Calculated properties

La3BS6 [Cmc21] / r2SCAN / E_f: -1.96 eV/atom